LaCoRuGe2 (I-4m2) / r²SCAN / mean Bader charge (La) 1.56 e / mean Bader charge (Co) -0.20 e / mean Bader charge (Ru) -0.64 e / mean Bader charge (Ge) -0.36 e